According to HSE06, the (001) surface of B19 MoRh [Pmma] (4.8 Å film) has a density of states N(E) averaged over approximately E_F ± 0.2 eV of 1.084 states/eV per atom.
At the optB88-vdW level, a 2D sheet of NiCuC4N4 shows an E_vac − E_VBM of 6.4 eV.